Q: What does DFT (r2SCAN) give for germanium replacing silicon at the interface between TaSi₂(10-10) and Si(001) (impurity sheet density 1.12×10¹⁴ cm⁻²) (remark: the contact is strongly strained; an idealized interface; this method failed its lab check)?
A: The energy change on moving the impurity from bulk silicon to the interface is -0.06 eV, the E(solute at interface) − E(solute in bulk TaSi₂) is -0.63 eV and the impurity energy in bulk TaSi₂ relative to bulk silicon is 0.57 eV.

Task: estimate the hybrid DFT (HSE06) result for substitutional Pb on Ge or Si sites at the Si/Si₀.₇₅Ge₀.₂₅(001) heterointerface (impurity sheet density 1.66×10¹⁴ cm⁻²) (remark: the alloy is an ordered stand-in).
Answer: E(solute at interface) − E(solute in bulk Si₀.₇₅Ge₀.₂₅) -0.02 eV, energy change on moving the impurity from bulk silicon to the interface -0.03 eV, E(solute in Si) − E(solute in Si₀.₇₅Ge₀.₂₅) 0.01 eV and change in the band offsets of Si relative to Si₀.₇₅Ge₀.₂₅ 0.00 eV

Task: estimate the DFT (r2SCAN) result for As substituting for Ge or Si at the CoSi₂(001)/Si₀.₅Ge₀.₅(001) interface (impurity sheet density 1.62×10¹⁴ cm⁻²) (remark: a nearly equal site gives another shift; the contact is strongly strained; an idealized interface; this method failed its lab check).
Answer: E(solute at interface) − E(solute in bulk Si₀.₅Ge₀.₅) -0.73 eV, E(solute at interface) − E(solute in bulk CoSi₂) -0.71 eV and solute energy within CoSi₂ referenced to that within Si₀.₅Ge₀.₅ -0.02 eV

Task: estimate the DFT (r2SCAN) result for interstitial F at the TiN(111)/4H-SiC(0001) interface (impurity sheet density 3.05×10¹⁴ cm⁻²) (remark: the contact is strongly strained; the reference site may not be converged; an idealized interface; this method failed its lab check on Si and Ge).
Answer: ΔE_seg from 4H-SiC -1.67 eV, E(solute at interface) − E(solute in bulk TiN) -1.18 eV and energy of transferring the impurity from bulk 4H-SiC into bulk TiN -0.49 eV

Task: estimate the hybrid DFT (HSE06) result for cadmium incorporated on aluminum, gallium or indium sites at the interface between In₀.₅Al₀.₅P and the In₀.₅Ga₀.₅P(001) substrate (impurity sheet density 1.55×10¹⁴ cm⁻²).
Answer: E(solute at interface) − E(solute in bulk In₀.₅Ga₀.₅P) 0.02 eV, E(solute at interface) − E(solute in bulk In₀.₅Al₀.₅P) -0.10 eV and solute energy within In₀.₅Al₀.₅P referenced to that within In₀.₅Ga₀.₅P 0.12 eV

Q: What does hybrid DFT (HSE06) give for F as an interstitial at the interface of SiO2 on Si(001), abrupt model (1.69×10¹⁴ per cm²) (remark: another sort of site lies lower; an idealized interface; this method failed its lab check)?
A: The energy change on moving the impurity from bulk silicon to the interface is -1.34 eV.

Q: What does DFT (r2SCAN) give for substitutional Be on Ge or Si sites at the Si₀.₅Ge₀.₅/Si(111) interface (impurity sheet density 1.95×10¹⁴ cm⁻²) (remark: the alloy is an ordered stand-in)?
A: The energy change on moving the impurity from bulk silicon to the interface is -0.57 eV, the E(solute at interface) − E(solute in bulk Si₀.₅Ge₀.₅) is 0.07 eV and the impurity energy in bulk Si₀.₅Ge₀.₅ relative to bulk silicon is -0.65 eV.

Task: estimate the DFT (r2SCAN) result for interstitial H at the Si/Si₀.₇₅Ge₀.₂₅(001) interface (impurity sheet density 1.66×10¹⁴ cm⁻²) (remark: the alloy is an ordered stand-in).
Answer: E(solute at interface) − E(solute in bulk Si₀.₇₅Ge₀.₂₅) -0.05 eV, energy change on moving the impurity from bulk silicon to the interface 0.00 eV and E(solute in Si) − E(solute in Si₀.₇₅Ge₀.₂₅) -0.05 eV

Q: What does DFT (r2SCAN) give for Pt₂Si(001)/Si(001) interface with Ga substituted for Si (impurity sheet density 1.69×10¹⁴ cm⁻²) (remark: another sort of site lies lower; the contact is strongly strained; an idealized interface; this method failed its lab check)?
A: The energy change on moving the impurity from bulk silicon to the interface is -0.67 eV, the E(solute at interface) − E(solute in bulk Pt₂Si) is -0.56 eV and the impurity energy in bulk Pt₂Si relative to bulk silicon is -0.11 eV.

Q: What does DFT (r2SCAN) give for the GeO₂/Ge(111) heterojunction with Si replacing an interfacial Ge atom (impurity sheet density 1.79×10¹⁴ cm⁻²) (remark: an idealized interface; this method failed its lab check)?
A: The energy change on moving the impurity from bulk germanium to the interface is -3.75 eV and the dopant-induced potential step at the GeO₂/Ge interface (positive when GeO₂ bands rise relative to Ge) is 0.10 eV.

Q: What does hybrid DFT (HSE06) give for PtSi(001)/Si(001) interface with Ga substituted for Si (impurity sheet density 0.84×10¹⁴ cm⁻²) (remark: an idealized interface; the same calculation in r2SCAN failed its lab check)?
A: The energy change on moving the impurity from bulk silicon to the interface is -1.47 eV, the E(solute at interface) − E(solute in bulk PtSi) is 0.06 eV, the impurity energy in bulk PtSi relative to bulk silicon is -1.53 eV and the dopant-induced shift of the electron Schottky barrier is -0.01 eV.

Task: estimate the hybrid DFT (HSE06) result for substitutional Ni on the Pt site at the PtSi(001)/Si(001) interface (impurity sheet density 0.84×10¹⁴ cm⁻²) (remark: another sort of site lies lower; an idealized interface; the same calculation in r2SCAN failed its lab check).
Answer: E(solute at interface) − E(solute in bulk PtSi) -0.06 eV and dopant-induced shift of the electron Schottky barrier -0.01 eV

Q: What does DFT (r2SCAN) give for NiGe(212)/Ge(001), H interstitial at the interface (impurity sheet density 0.78×10¹⁴ cm⁻²) (remark: the contact is strongly strained; an idealized interface; this method failed its lab check)?
A: The energy change on moving the impurity from bulk germanium to the interface is -1.42 eV and the E(solute at interface) − E(solute in bulk NiGe) is -0.56 eV.

Task: estimate the DFT (r2SCAN) result for Bi_Si at the C54-TiSi₂(010)/Si(001) interface (impurity sheet density 1.35×10¹⁴ cm⁻²) (remark: the contact is strongly strained; the reference site may not be converged; an idealized interface; this method failed its lab check).
Answer: energy change on moving the impurity from bulk silicon to the interface -1.14 eV, E_interface − E_bulk(C54-TiSi₂) of the dopant -1.17 eV and impurity energy in bulk C54 TiSi₂ referenced to bulk Si 0.03 eV

Q: What does hybrid DFT (HSE06) give for P occupying the Si site at the SiO₂/Si(001) boundary, abrupt model (impurity sheet density 1.69×10¹⁴ cm⁻²) (remark: an idealized interface; this method failed its lab check)?
A: The energy change on moving the impurity from bulk silicon to the interface is -0.19 eV.

Q: What does DFT (r2SCAN) give for Te_As substitutional defect at the interface between Pd(001) and GaAs(001) (impurity sheet density 1.56×10¹⁴ cm⁻²) (remark: the reference site may not be converged; a lone dopant may differ; an idealized interface; this method failed its lab check on Si and Ge)?
A: The E(solute at interface) − E(solute in bulk GaAs) is -1.14 eV.

Task: estimate the DFT (r2SCAN) result for Zn replacing Al or Ga at the interface of Al₀.₅Ga₀.₅As grown on GaAs(001) (impurity sheet density 0.78×10¹⁴ cm⁻²).
Answer: E(solute at interface) − E(solute in bulk GaAs) 0.03 eV and E(solute at interface) − E(solute in bulk Al₀.₅Ga₀.₅As) -0.12 eV

Task: estimate the DFT (r2SCAN) result for NiSi₀.₅Ge₀.₅(10-1)/Si₀.₅Ge₀.₅(111) contact with Mo_Ni at the interface (impurity sheet density 1.88×10¹⁴ cm⁻²) (remark: an idealized interface; this method failed its lab check).
Answer: E(solute at interface) − E(solute in bulk NiSi₀.₅Ge₀.₅) -0.85 eV and dopant-induced shift of the electron Schottky barrier 0.17 eV

Task: estimate the DFT (r2SCAN) result for substitutional Ga on Ge or Si sites at the Si/Si₀.₇₅Ge₀.₂₅(001) heterointerface (impurity sheet density 1.66×10¹⁴ cm⁻²) (remark: the alloy is an ordered stand-in).
Answer: E(solute at interface) − E(solute in bulk Si₀.₇₅Ge₀.₂₅) 0.00 eV, energy change on moving the impurity from bulk silicon to the interface -0.14 eV and E(solute in Si) − E(solute in Si₀.₇₅Ge₀.₂₅) 0.14 eV

Task: estimate the DFT (r2SCAN) result for bismuth replacing germanium at the interface between NiGe(101) and Ge(111) (impurity sheet density 1.79×10¹⁴ cm⁻²) (remark: the reference site may not be converged; an idealized interface; this method failed its lab check).
Answer: energy change on moving the impurity from bulk germanium to the interface -1.32 eV, E(solute at interface) − E(solute in bulk NiGe) -1.00 eV and impurity energy in bulk NiGe relative to bulk germanium -0.32 eV

Task: estimate the hybrid DFT (HSE06) result for substitutional Pd on the Ni site at the NiSi₂(110)/Si(110) interface (impurity sheet density 1.59×10¹⁴ cm⁻²) (remark: another sort of site lies lower; an idealized interface; the same calculation in r2SCAN failed its lab check).
Answer: E(solute at interface) − E(solute in bulk NiSi₂) -0.28 eV and dopant-induced shift of the electron Schottky barrier 0.02 eV

Task: estimate the hybrid DFT (HSE06) result for Cu interstitial at the NiGe/Ge interface with NiGe(001) ∥ Ge(001) (impurity sheet density 1.03×10¹⁴ cm⁻²) (remark: another sort of site lies lower; the contact is strongly strained; an idealized interface; the same calculation in r2SCAN failed its lab check).
Answer: energy change on moving the impurity from bulk germanium to the interface -1.89 eV, E(solute at interface) − E(solute in bulk NiGe) -1.34 eV and impurity energy in bulk NiGe relative to bulk germanium -0.55 eV

Task: estimate the DFT (r2SCAN) result for substitutional Sb on Ge or Si sites at the Si₀.₅Ge₀.₅/Si(110) interface (impurity sheet density 1.19×10¹⁴ cm⁻²) (remark: the alloy is an ordered stand-in).
Answer: energy change on moving the impurity from bulk silicon to the interface 0.02 eV, E(solute at interface) − E(solute in bulk Si₀.₅Ge₀.₅) -0.01 eV and impurity energy in bulk Si₀.₅Ge₀.₅ relative to bulk silicon 0.03 eV

Task: estimate the DFT (r2SCAN) result for S in place of N at the interface of AlN on GaN(0001) (2.85×10¹⁴ per cm²).
Answer: E(solute at interface) − E(solute in bulk GaN) 0.06 eV, E(solute at interface) − E(solute in bulk AlN) -0.66 eV and solute energy within AlN referenced to that within GaN 0.73 eV